Calculated properties

Mg₆CrNiO₈ (space group P4/mmm), neutral O vacancy (next to 4 Mg and 2 Ni), vs. pure elements, 32 atoms/cell / DFT (r2SCAN) / formation energy 5.6 eV